{"formula": "periclase (MgO)", "case": "F–Ti defect pair (F_{O}–Ti_{Mg}), charge +1, spin 1, about C4v symmetry", "xc": "DD-PBE0 on HSE06 geometries", "net spin magnetization summed over all F sites [electrons]": 0.05, "net spin magnetization summed over all Mg sites [electrons]": 0.05, "net spin magnetization summed over all O sites [electrons]": 0.20, "net spin magnetization summed over all Ti sites [electrons]": 1.70}
{"formula": "interstitial hydrogen in amorphous indium germanium oxide (In:Ge = 5:1)", "case": "mean over sites", "xc": "DD-PBE0", "remark": "a learned potential made the glass; not checked against measurements; some of its traps are shallow in r2SCAN, and may ionise in a larger cell", "charge-state transition level (+/−) under the CBM [eV]": -0.62, "+1/-1 defect level depth below the conduction band edge (positive = below E_C), after any hop to a lower-energy site in each charge state [eV]": -0.63}
{"formula": "bilayer of GaSe-type Ga2SSe (S-Ga-Ga-Se from the bottom) on GaS in AbbA CaaC stacking", "case": "sites lettered from the bottom, anions in capitals, strained to a common lattice", "xc": "optB86b-vdW", "remark": "not checked against measurements; sensitive to the choice of valence shells", "E − E(AbbA BccB) [meV per unit cell]": 0.24, "interlayer separation measured between the facing planes of atoms [angstrom]": 3.112}
{"formula": "additional rhodium atom in the amorphous Nb2O5 matrix", "case": "charge 0, mean over cells' lowest sites", "xc": "PBEsol on r²SCAN geometries", "remark": "not checked against measurements; a learned potential made the glass; an electronic state is unsure; the glass settled further in some cells", "solution energy referenced to bulk Rh [eV]": 2.21, "solution energy referenced to the isolated Rh atom [eV]": -4.46}
{"formula": "α-quartz SiO2(10-10) with 7.6 vicinal silanols per nm²", "case": "etch step (*O)3Si(OH) + HF(g) → (*O)2SiF(OH) + *OH (HF breaking the Si-O back bond, with a neighbouring group of the surface as the proton's relay), 1.31 nm² cell", "xc": "HSE06-D3(BJ)//r²SCAN+rVV10 with a ωB97M-V cluster correction", "remark": "r2SCAN+rVV10 missed its lab check on barriers", "E(TS) − E(adsorbed reactants) [eV]": 2.25, "transition-state energy minus the sum of the isolated reactant energies [eV]": 1.63, "backward activation energy E_a,b [eV]": 1.72}
{"formula": "the aqueous cleavage of the Si-Si bond of SiH(SiH3)2-SiH3 (a cluster model of silicon) by F⁻", "case": "2 further explicit waters, etchant at 1 mol/L, associative path", "xc": "ωB97M-V/SMD//B3LYP-D4", "remark": "this method missed its lab check", "ΔG_PC relative to isolated reactants (T = 25 °C) [kJ/mol]": -31.3}
{"formula": "decomposition of IrCl(CO)3* to Ir(CO)3* + Cl* over Al/Ir-terminated IrAl(110) in the presence of preadsorbed atomic hydrogen (7.8 atoms/nm²)", "case": "1.02 nm² cell", "xc": "RPBE//rev-vdW-DF2", "remark": "a bond is so stretched that an adsorbate may be little more than its pieces; an adsorbed state may be short-lived", "forward barrier E_a,fwd, referenced to the adsorbed reactant [eV]": 0.17}
{"formula": "hexagonal La2O3", "sg": "P-3m1", "case": "Ni-for-La substitution (Ni_{La}), net spin 6 μB at charge +3 and 5 μB at charge +2", "xc": "HSE", "remark": "the same atoms are lower as another defect; the spin is unsure; such values missed their lab check", "effective mode energy in charge state +3, one-dimensional +3/+2 configuration coordinate [meV]": 22, "E_rel (q = +2, from the q = +3 geometry) [eV]": 1.10, "S (q = +2, from the q = +3 geometry)": 37, "effective mode energy in charge state +2, one-dimensional +3/+2 configuration coordinate [meV]": 25, "spectral width of the emission at T = 0 K (e⁻ capture, initial q = +3) [eV]": 0.46}
{"formula": "reaction AlH2(N(CH3)3)* → AlH2* + N(CH3)3* on Al/Cu-terminated θ-CuAl2(101)", "xc": "r²SCAN+rVV10//rev-vdW-DF2", "remark": "this method puts whole depositions too far uphill", "Δ_rE for separately adsorbed species [eV]": 0.10}
{"formula": "surface-hydroxylated anatase TiO2(001) (4.7 OH_t/nm²)", "case": "C atom (bonded to 3 H and O; one of 3 alike) of intact adsorbed Si(nPr)(OMe)3, coverage 0.78 per nm²", "xc": "r²SCAN ΔSCF on r²SCAN+rVV10 geometries", "remark": "its lab check passed, but had no case like this; the real surface's full reconstruction is left out", "C 1s binding energy (referenced to the vacuum level of the adsorbate-free surface, calibrated to one measured line) [eV]": 291.97}
{"formula": "monoclinic ZrO2", "case": "Cl–Nb defect pair (Cl_{O}–Nb_{Zr}), charge -1, spin 1/2, on the O site with 3 Zr at a mean 2.09 Å, about C1 symmetry, nucleus: Zr with 6 O at 2.03 to 2.26 Å and 1 Cl at 2.61 Å, 3.62 Å from the atom with the most spin", "xc": "r²SCAN on HSE06 geometries", "atomic spin population (Voronoi partitioning) [electrons]": 0.001}
{"formula": "zincblende InAs", "case": "Mg interstitial (Mg_{i}), charge +2, no free-carrier scattering, 1e20 defects/cm³", "xc": "HSE06 (partly with r²SCAN force constants) + T-matrix and Boltzmann transport", "remark": "the same calculation in r2SCAN missed its lab check on dopants that give free carriers; the defect's scattering is probably a little low", "lattice thermal conductivity suppression (1 − κ_L/κ_L,0) at 300 K [%]": 31, "additional thermal resistivity at 300 K [m K/kW]": 16}
{"formula": "a-InZnO (In:Zn = 2:1)", "case": "In atom (bonded to 5 O; 3.07 Å from the defect) at interstitial H (charge -1; as H on metal; nearest metals Zn at 1.6 Å, Zn at 1.8 Å, Zn at 2.9 Å, In at 2.9 Å and In at 3.1 Å)", "xc": "HSE06 on r²SCAN geometries", "remark": "such values missed their lab check, which had only other elements; a learned potential made the glass; usually not the lowest form at this charge", "¹¹⁵In quadrupole coupling C_Q (eQV_zz/h) [MHz]": -252}
{"formula": "interstitial O near the interface of Al2O3 on Ge(001)", "case": "0.6 Å into the Ge from interface 2, the lower (001) face of Ge against Al2O3, bonded to 2 Ge at charge 0, bonded to 1 Al + 2 Ge at charge -2", "xc": "HSE", "remark": "one site in one model; one charge is only metastable; not converged with the cell's size; this method missed its lab check", "thermodynamic transition level ε(0/-2) relative to the Ge valence band maximum [eV]": 0.74, "distance of the (0/-2) trap level below E_C of Ge [eV]": -0.07, "Fermi level above the amorphous Al2O3 VBM at which charge states 0 and -2 have equal formation energy [eV]": 2.99, "(0/-2) charge transition level below the CBM of amorphous Al2O3 [eV]": 2.45}
{"formula": "volume diffusion of zirconium in iridium", "xc": "r²SCAN", "remark": "this method missed its lab check", "activation enthalpy of diffusion, including any defect formation enthalpy [eV]": 4.10}
{"formula": "corundum (Al2O3)", "case": "Ca–La defect pair (Ca_{Al}–La_{Al}), charge 0, spin 1/2, about C1 symmetry, nucleus: La with 10 O at 2.14 to 2.99 Å, part of the defect, 4.09 Å from the atom with the most spin", "xc": "PBEsol on HSE06 geometries", "atomic spin population (Voronoi partitioning) [electrons]": 0.043}
{"formula": "fluorinated (-111) face of monoclinic-phase HfO2 carrying 18.3 fluorine atoms per square nanometer", "case": "C atom (bonded to 3 H and N; C-N 1.45 Å; one of 2 alike) of intact adsorbed Hf(NEtMe)4, coverage 0.76 per nm²", "xc": "HSE06 ΔSCF on r²SCAN+rVV10 geometries", "remark": "not checked against measurements; the surface is metastable, as it has a lower form; a bond of the surface opens", "carbon 1s core-electron binding-energy shift relative to C bonded to 3 H and N in gaseous Hf(NEtMe)4, averaged over 4 such atoms [eV]": 1.19}
{"formula": "cubic Sc2O3", "sg": "Ia-3", "case": "Al–vacancy defect pair (Al_{Sc}–Vac_{O}), charge +2, on the Sc site with 6 O at 2.08 to 2.16 Å, atom: Al with 5 O at 1.82 to 1.95 Å, part of the defect", "xc": "r²SCAN ΔSCF", "remark": "such values missed their lab check, which had only other elements", "Al 2p core-level binding energy shift relative to substitutional Al on the Sc site in charge state 0 [eV]": 0.42, "initial-state component of the Al 2p XPS chemical shift, referenced to aluminum substituting for scandium in the 0 charge state [eV]": 0.38, "final-state contribution to the Al 2p core-level shift relative to Al on the Sc site in charge state 0 [eV]": 0.04}
{"formula": "a-InZnO (In:Zn = 1:5)", "case": "Zn atom (bonded to 4 O at 1.96 to 2.06 Å) (the higher in coupling of 2 such), defect-free, quenched sample 4", "xc": "LAK on r²SCAN geometries", "remark": "such values missed their lab check; a learned potential made the glass", "⁶⁷Zn quadrupole coupling constant (C_Q) [MHz]": 47.9}
{"formula": "Ca adatom on a free-standing 1H-WSe2 monolayer containing a single top-layer Se vacancy", "xc": "RPBE on r²SCAN+rVV10 geometries", "remark": "not checked against measurements", "energy barrier for penetration through the sheet from above, measured from the landing site [eV]": 6.21, "ΔE‡ for upward passage through the sheet, relative to the landing site on the lower face [eV]": 4.58}
{"formula": "B4 ZnO", "case": "Al–Mg defect pair (Al_{Zn}–Mg_{Zn}), charge +1, Cs symmetry", "xc": "RPBE at r²SCAN's lattice", "average Al–O bond length over 4 bonds to the defect Al [angstrom]": 1.791, "average Mg–O bond length over 4 bonds to the defect Mg [angstrom]": 1.958}
{"formula": "Hf", "sg": "P63/mmc", "case": "F interstitial (F_{i}), most stable site, F next to 6 Hf, F taken from HF with release of H2", "xc": "r²SCAN", "remark": "not checked against measurements", "heat of solution without zero-point correction [eV]": -1.09, "solution energy E_sol including zero-point energy [eV]": -1.15}
{"formula": "additional germanium atom in the amorphous W39Si23N38 matrix", "case": "relaxed from the largest voids, mean over sites", "xc": "PBEsol on r²SCAN geometries", "remark": "not checked against measurements; a learned potential made the glass; the glass settled further at some sites", "solution energy referenced to bulk Ge [eV]": 0.52}
{"formula": "amorphous oxide with a metal composition of In:Ga:Zn = 5:1:3", "case": "O atom (neighbours Zn at 2.08 Å (which has 4 O), In at 2.17 Å (6 O), In at 2.18 Å (6 O), In at 2.29 Å (5 O)), defect-free, quenched sample 5, 1 eV broadening, energy scale calibrated to ZnO's measured peak", "xc": "r²SCAN with half a core hole", "remark": "not checked against measurements; a learned potential made the glass", "cross section at the 1st of 4 maxima in the O K-edge NEXAFS spectrum [Mb]": 1.09, "O K-edge absorption cross section at the 2nd of 4 peaks [Mb]": 0.91, "O K-edge XAS peak height (absolute cross section, 3rd of 4 peaks) [Mb]": 0.69, "O K-edge NEXAFS peak height (absolute cross section, 4th of 4 peaks) [Mb]": 0.51}
{"formula": "Ti", "sg": "P63/mmc", "case": "triangular Ti island of 6 atoms on the (0001) surface, unreconstructed, one layer high on the crystal's own sites, 6×6 cell, bounded by A steps (square microfacets)", "xc": "GGA-PBEsol", "energy gain upon relaxation [eV]": 0.99, "average bond length in the island [angstrom]": 2.800, "mean height ⟨h⟩ measured from the clean terrace [angstrom]": 2.17}
{"formula": "reaction Mo(PhEt)2* + O* → Mo(PhEt)* + cyclo[C(CH2CH3)CHCH(O)CHCHCH]* on Mo(111)", "case": "PhEt: ethylbenzene", "xc": "harmonic transition-state theory on RPBE//rev-vdW-DF2", "remark": "the barrier may be far too high, as the path may not begin at the reactant's lowest pose; only an estimate, as no saddle converged", "log₁₀(k_−1/s⁻¹), reverse step, per site with θ = 1 for each reacting adsorbate, T = 300 °C": -10.8}
{"formula": "ZrN (zirconium nitride)", "sg": "Fm-3m", "case": "in tension along [210], other stresses relaxed", "xc": "r²SCAN", "energy relative to the unstrained structure at 15% tensile strain [meV per atom]": 226.7, "energy relative to the unstrained structure at 17.5% tensile strain [meV per atom]": 283.1, "energy relative to the unstrained structure at 20% tensile strain [meV per atom]": 338.1}
{"formula": "interstitial Ge in amorphous SiOCN containing 11% H", "case": "charge +1, Fermi level at mid-gap, mean over cells' lowest sites", "xc": "r²SCAN+rVV10 on r²SCAN geometries", "remark": "not checked against measurements; the glass is a bond-switching model", "solution energy referenced to bulk Ge [eV]": 2.61, "solution energy referenced to the isolated Ge atom [eV]": -1.45}
{"formula": "TaSi2 (tantalum silicide)", "sg": "P6222", "case": "Rh_{i} diffusion", "xc": "RPBE on r²SCAN geometries", "remark": "not checked against measurements", "migration energy along [100] [eV]": 1.82, "barrier to long-range 3D migration [eV]": 2.12, "dissolution energy of Rh at the rate-limiting saddle point (reference: bulk rhodium) [eV]": 3.90}
{"formula": "C on Si's site with added H near the interface of pseudomorphic Si0.75Ge0.25 on Si(001)", "case": "3.4 Å into the Si0.75Ge0.25 from interface 1", "xc": "HISS", "remark": "one site in one model; the same calculation in HSE06 missed its lab check", "ε(+1/0) − E_VBM, Si0.75Ge0.25 [eV]": 0.04, "ε(0/-1) − E_VBM, Si0.75Ge0.25 [eV]": 1.06}
{"formula": "corundum-type Ga2O3", "case": "Ce-for-Ga substitution (Ce_{Ga})", "xc": "r²SCAN", "Bader charge of the Ce atom in charge state +1 [e]": 2.38}
{"formula": "aqueous [V(NO3)(H2O)5]²⁺", "case": "capped trigonal prismatic, triplet, ligand bound by 2 O; ligand, in any protonation state: nitrate", "xc": "B3LYP-D4/C-PCM with no outer waters", "distance from the most positive H to its bonded O atom [angstrom]": 0.973, "vibrational zero-point energy [kJ/mol]": 375.2, "CN(V)": 7}